DFT results

Compound, Symmetry, Theory, Bulk modulus [GPa]
monoclinic BAl3P2Sb2, No. 8, PET-OMat-S (machine-learned potential), 69
Y3Ag4InO8, R-3m, MACE-MPA-0 (machine-learned potential), 97
hexagonal Cs3AgO, No. 194, GGA-PBEsol, 8
tetragonal La2VAsO8, No. 119, PET-OMAD-S (machine-learned potential), 49
tetragonal SrAgZnSi2, No. 119, HSE12s, 69
orthorhombic MgHgS2, No. 26, GGA-PBEsol, 58
TaNbSi2C4, P3m1, PET-OMAD-S (machine-learned potential), 201
cubic NiPt3Si8, No. 221, GGA-PBEsol, 155